We ran r²SCAN on W-doped β-Ga$_{2}$O$_{3}$ (C2/m, 4.17% of Ga sites substituted, 1.6×10²¹ cm⁻³) (neutral dopants periodically arranged on C$_{s}$ sites with 6-fold oxygen coordination, undoped lattice constants from r2SCAN, SOC omitted) (remark: not checked against measurements; dopant states pin the Fermi level, so the carrier count is an estimate) and found that its theoretical mean energy of the majority-spin W d level in the gap (above the valence band edge) is 2.91 eV, its theoretical bottom of the majority-spin W d level in the gap (above the valence band edge) is 2.85 eV, its theoretical top of the majority-spin W d level in the gap (above the valence band edge) is 2.95 eV, its filling of the majority-spin W d level in the gap is 100 % and its share on W of the majority-spin W d level in the gap is 79 %.
When the reaction O-H* + GeCl4 → O-GeCl3* + HCl on methylated amorphous SiO2 (a model of SiOCH), with 2.8 Si-CH3 and 1.4 OH per nm² (1.45 nm² cell) is calculated with rev-vdW-DF2//r2SCAN+rVV10 (remark: not checked against measurements; one patch of a glass that a learned potential made; the slab may have a lower form), the reaction energy from the separated reactants to the adsorbed products is -0.18 eV, the energy of the separated products relative to the separated reactants is 0.09 eV and the gaseous product desorption energy is 0.26 eV.
When the Σ37 (43-70) twin boundary in WC-type TaN is calculated with RPBE (remark: not checked against measurements), the separation energy is 3.52 J m-2.
We ran HSE06 on Ru$_{4}$SrSb$_{12}$ [Im$\bar{3}$] (DFT-r2SCAN optimised crystal structure) and found that its areal ballistic conductance for transport normal to the (001) plane is 0.113 ×10¹⁵ S/m², its areal ballistic conductance for transport normal to the (110) plane is 0.117 ×10¹⁵ S/m² and its areal ballistic conductance for transport normal to the (111) plane is 0.118 ×10¹⁵ S/m².
When the neon–technetium neutral-atom pair in isolation (most stable electronic state found within the spin-unrestricted approach) is calculated with scalar-relativistic r2SCAN, the 2M_S at R = 0.5 Å is 3, the 2M_S at R = 0.6 Å is 1, the 2M_S at R = 0.7 Å is 1, the 2M_S at R = 0.8 Å is 1, the 2M_S at R = 0.9 Å is 1 and the 2M_S at R = 1 Å is 1.
We ran binary-encounter-Bethe (BEB) theory on Hartree-Fock orbitals with an ωB97M-V threshold on gaseous AlCl3(PH3) (name: trichloro(phosphine)aluminium) (remark: not checked against measurements) and found that its electron-impact ionization rate constant (Maxwellian EEDF, T$_{e}$ = 2 eV) is 2.9e-16 m³/s, its electron-impact ionization rate constant (Maxwellian EEDF, T$_{e}$ = 3 eV) is 2.9e-15 m³/s, its electron-impact ionization rate constant (Maxwellian EEDF, T$_{e}$ = 5 eV) is 2.1e-14 m³/s and its electron-impact ionization rate constant (Maxwellian EEDF, T$_{e}$ = 10 eV) is 1.2e-13 m³/s.
When InGaZnO4 (R3m) with Sn on 25% of the Zn sites (3.1×10²¹ cm⁻³) (crystal with Ga and Zn in separate layers, periodic array of neutral dopants, at the undoped r2SCAN lattice, no spin-orbit coupling) is calculated with LAK on r2SCAN geometries (remark: not checked against measurements; the conduction band edge is ill-defined), the shift of the lowest split CBM level upon doping is -0.743 eV, the spectral weight of the lowest CBM-derived level is 80 %, the doping-induced shift of the second-lowest level of the split conduction band edge is 1.717 eV and the unfolded spectral weight of the second-lowest component of the split conduction band minimum is 19 %.
When H interstitial close to the Si(110)/SiO$_{2}$ interface (7.5 Å into Si, measured from interface 2, 2 Si bonds (q = +1), 1 Si bonds (q = -1)) is calculated with TASK (remark: one site in one model; a metastable level in HSE06; the same calculation in HSE06 missed its lab check), the (+1/0) charge transition level above the Si VBM is 0.73 eV and the (0/-1) charge transition level above the Si VBM is 0.51 eV.
When the asymmetric 61.9° grain boundary (1 -5 5)/(-7 -1 1) (Σ17) in fluorite PtAl2 is calculated with r²SCAN (remark: may depend on the cell's size), the largest interstitial void radius (void center to nearest nucleus) is 2.56 Å.
When the gas-phase reaction La(NHMe)3 → La(NHMe)2 + NHMe is calculated with a collision-limit estimate on r2SCAN-D4//PBE0-D3(BJ) (remark: not checked against measurements), the log10 of an upper bound on the high-pressure rate constant in s⁻¹ at 200 °C is -18.1, the log10 of an upper bound on the high-pressure rate constant in s⁻¹ at 300 °C is -11.5 and the log10 of an upper bound on the high-pressure rate constant in s⁻¹ at 400 °C is -6.9.
We ran ωB97M-V//ωB97X-D3(BJ) on the gas-phase negative-ion formation process IrS + e⁻ → S + Ir⁻ (remark: not checked against measurements) and found that its thermochemical reaction threshold ΔE(0 K) is 2.66 eV.
We ran r2SCAN+rVV10//rev-vdW-DF2 on SiCl$_{3}$I(ads) → SiCl$_{3}$(ads) + I(ads) on HfSi(210) (Si termination, b < c < a setting) (remark: not checked against measurements; an adsorbate has partly split) and found that its surface reaction energy ΔE, each adsorbate in its own cell is -0.97 eV.
When Ru$_{7}$B$_{3}$ [P6$_{3}$mc] (DFT-r2SCAN optimised crystal structure) is calculated with r2SCAN + Boltzmann transport with a constant mean free path (remark: not checked against measurements), the transverse orbital magnetoresistance Δρ/ρ at Bλ = 100 T nm (averaged over three axes) is 4.0 %, the transverse orbital magnetoresistance Δρ/ρ at Bλ = 1000 T nm (averaged over three axes) is 76 %, the ordinary (orbital) longitudinal magnetoresistance averaged over three axes at a field–mean-free-path product of 100 T nm is 1.7 % and the ordinary (orbital) longitudinal magnetoresistance averaged over three axes at a field–mean-free-path product of 1000 T nm is 23 %.
We ran HSE06 on SnNi$_{2}$Mg [Fm$\bar{3}$m] (remark: not checked against measurements) and found that its resistivity–mean free path product, constant-λ approximation is 8.18 ×10⁻¹⁶ Ω m².
When the gas-phase dissociative ionization e⁻ + AlMe2(NEt2) → AlMe2 + NEt2⁺ (rearranged) + 2 e⁻ is calculated with r2SCAN-D4//ωB97X-D3(BJ) (remark: not checked against measurements), the thermochemical reaction threshold ΔE(0 K) is 8.98 eV.
We ran HSE06 on V_O with 2 added H near the a-Al$_{2}$O$_{3}$/a-InGaZn$_{4}$O$_{7}$ interface (0.4 Å deep in a-Al$_{2}$O$_{3}$, measured from interface 2) (remark: one site in one model) and found that its total spin magnetization in charge state +2 is 0.00 μB.
We ran r2SCAN+rVV10 on polar orthorhombic (Pca21) ZrO2 with Ge on 6.25% of the cation sites ((001) film at -3% biaxial strain, one quasi-random Zr30Ge2O64 cell) (remark: not checked against measurements) and found that its one third of the trace of the static dielectric tensor at fixed strain is 23.8, its out-of-plane static dielectric constant at fixed strain is 28.9, its tr(ε$_{∞}$)/3 is 5.03, its low-frequency dielectric constant along [100], the long axis, at constant strain is 18.9, its static dielectric constant along b at fixed strain is 23.5 and its static dielectric constant along the polar c axis at fixed strain is 28.9.
When the P21/c monoclinic phase of HfO$_{2}$ with Ba dopants at 9.38% of cation sites and charge-neutralizing O vacancies at 4.69% of sites (zero pressure, one Hf$_{29}$Ba$_{3}$O$_{61}$ SQS) is calculated with HSE06 (remark: not checked against measurements), the minimum pseudocubic lattice parameter is 5.155 Å, the length of the middle pseudocubic axis is 5.225 Å and the longest pseudocubic lattice constant is 5.365 Å.
When In$_{2}$O$_{3}$ in the Ia-3 structure with 3.12% substitution of In by Zr (9.5×10²⁰ cm⁻³) (neutral impurity under periodic boundary conditions, site surrounded by 6 O, site-symmetry group 2, cell held at the undoped r2SCAN lattice, without spin-orbit coupling) is calculated with HSE06 on r2SCAN geometries (remark: not checked against measurements; another form is close in energy, and other methods may prefer it), the number of conduction-band electrons per donor is 1.
When wurtzite AlN with Zn on 8.33% of the cation sites and Zr on 8.33% of the cation sites ((0001) film at +3% biaxial strain, one quasi-random Al40Zn4Zr4N48 cell) is calculated with r2SCAN+rVV10, the average Born dynamical charge of Al transverse to the c axis is 2.59 e, the average cc component of the Born effective charge tensor of Al is 2.80 e, the average Born dynamical charge of Zn transverse to the c axis is 1.89 e, the average cc component of the Born effective charge tensor of Zn is 2.04 e, the average Born dynamical charge of Zr transverse to the c axis is 3.76 e and the average cc component of the Born effective charge tensor of Zr is 4.53 e.
We ran r2SCAN-D4//ωB97X-D3(BJ) on the gas-phase dissociative ionization e⁻ + InMe(NCO) → In(NCO)⁺ + CH3 + 2 e⁻ (remark: not checked against measurements) and found that its thermochemical reaction threshold ΔE(0 K) is 9.98 eV.
When an O atom (bonded to 2 In and 1 Zn; 3.68 Å from the defect) at an O vacancy holding two H (charge 0; as two H on metals; the missing O was bonded to 2 Ga and 2 Zn; nearest metals Ga at 1.8 Å, Zn at 2.1 Å, Ga at 2.7 Å, Zn at 2.7 Å and Zn at 3.6 Å) in low-density a-InGaZnO$_{4}$ model with ρ = 5.24 g·cm⁻³ is calculated with LAK on r2SCAN geometries (remark: such values missed their lab check; a learned potential made the glass; includes a lasting rearrangement of the glass), the ¹⁷O NMR quadrupolar coupling parameter C_Q is 3.09 MHz.
When the N-C pair (N$_{i}$–C$_{i}$) in c-silicon (charge 0, spin 1/2, about Cs symmetry, nucleus: Si with 1 C at 1.79 Å and 3 Si at 2.33 to 2.39 Å, 1.79 Å from the atom with the most spin) is calculated with r2SCAN on HSE06 geometries, the net unpaired spin inside the atomic Voronoi polyhedron is 0.010 electrons.
We ran r²SCAN on an O atom (bonded to 3 Ga; 2.72 Å from the defect) at an O vacancy (charge 0; the missing O was bonded to 3 Ga; nearest metals Ga at 1.6 Å, Ga at 1.8 Å, Ga at 2.4 Å, Zn at 2.7 Å and Ga at 3.5 Å) in amorphous InGaZnO_x (In/Ga/Zn molar ratio 1/2/1) (remark: not checked against measurements; a learned potential made the glass; with the core hole its sign may differ) and found that its O 1s binding energy shift without final-state effects, relative to the O average in the defect-free film is 0.38 eV and its initial-state contribution to the O 1s binding energy shift, referenced to the same atom with no defect present is 0.41 eV.
When aluminum (111) surface, bare before adsorption, with 3.6 × 10¹⁴ Br atoms/cm² adsorbed (0.83 nm² supercell) is calculated with r2SCAN+rVV10 (remark: from a provisional projection), the ICOHP_avg,before of retained Al–Al back bonds for surface Al that ends up bonded to 1 added Br is -1.97 eV and the average back-bond ICOHP to Al after surface modification (unbroken bonds, surface Al with 1 added Br) is -1.78 eV.
We ran r²SCAN on Pd$_{3}$CaO$_{4}$ [Pm$\bar{3}$n] (DFT-r2SCAN optimised crystal structure) (remark: it has a gap, or nearly one, in some functional, so may be no metal) and found that its ⟨v$_{F}$⟩ is 2.15 ×10⁵ m/s.
We ran HSE06 on O on P's site next to interstitial H in zinc-blende GaP [F-43m] (in its lowest form at each charge) (remark: not checked against measurements) and found that its algebraically smallest eigenvalue of P$_{ij}$, the elastic dipole tensor, in the 0 charge state (positive if the crystal expands) is -10.7 eV, its intermediate eigenvalue of the elastic dipole tensor in charge state 0 (positive for lattice expansion) is -10.7 eV and its P$_{1}$ in the 0 charge state (elastic dipole principal values ordered P$_{1}$ ≥ P$_{2}$ ≥ P$_{3}$, positive for dilatation of the crystal) is 8.8 eV.
We ran r2SCAN-D4//ωB97X-D3(BJ) on the gas-phase dissociation IrH(chd) → Ir(chd) + H (chd: 1,3-cyclohexadiene) (remark: not checked against measurements) and found that its BDE at 0 K is 3.72 eV.
When the hydrogen–arsenic neutral-atom pair in isolation (most stable electronic state found within the spin-unrestricted approach) is calculated with scalar-relativistic r2SCAN, the ⟨S²⟩ value at R = 0.25 Å is 2.01, the ⟨S²⟩ value at R = 0.3 Å is 2.01, the ⟨S²⟩ value at R = 0.35 Å is 2.01, the ⟨S²⟩ value at R = 0.4 Å is 2.01, the ⟨S²⟩ value at R = 0.45 Å is 2.01 and the ⟨S²⟩ value at R = 0.5 Å is 2.01.
We ran ωB97M-V/SMD//B3LYP-D4 on the aqueous cleavage of the Ge-H bond of GeH(GeH3)2-H (a cluster model of germanium) by HO2⁻ (keeping its O-O bond) (1 M etchant, +3 explicit H2O, direct reaction, no adduct formed) (remark: this method missed its lab check; ωB97M-V's barriers for Ge and SiGe are far above those from measured etch rates) and found that its ΔG‡ at 25 °C (maximum rise in G from the reactants or any prior minimum) is 132.5 kJ/mol, its log10 of the per-bond transition state theory rate in s⁻¹ at 25 °C in 1 M etchant is -10.4 and its base-10 logarithm of the second-order rate constant per bond in L/(mol·s) from the Eyring equation at 25 °C and infinite dilution is -10.4.
When bis(ethylcyclopentadienyl)ruthenium adsorbed on a full inhibitor layer of aniline (bound by aniline + OH* → C6H6N* + H2O; 4.2 per nm²) on Cu$_{2}$O(100) slab with 5.6 bridge-bonded OH per nm² (native Cu oxide model) (surface cell area 1.43 nm²) is calculated with transition-state theory on r2SCAN+rVV10 (remark: not checked against measurements; with estimated vibrations), the Arrhenius activation energy of molecular desorption at 250 °C is 0.59 eV, the log10(A$_{des}$ / s⁻¹) for molecular desorption at 250 °C is 18.2, the log10 of the rate constant for non-dissociative desorption in s⁻¹ at 150 °C is 11.2 and the log10 of the rate constant for non-dissociative desorption in s⁻¹ at 250 °C is 12.6.
When layered hexagonal Al$_{0.67}$Sc$_{0.33}$N doped with 8.33 cat% Ga, held flat (ε$_{xx}$ = ε$_{yy}$ = +3% referred to the wurtzite phase's (0001) plane, one SQS realization, Al$_{28}$Sc$_{16}$Ga$_{4}$N$_{48}$) is calculated with GGA-PBEsol (remark: not checked against measurements), the relative energy (wurtzite film = 0) is 53.3 meV per formula unit.